Calculated properties

- CsYZnTe3 in Cmcm, Hf substituting for Y, 1 in 6: hybrid DFT (HSE06) (remark: doubtful: it includes the strain energy of another functional's geometry) substitution energy E_sub 2.83 eV
- Au5Sn4 in I4/m: DFT (r2SCAN) atomic volume 24.1 Å³ per atom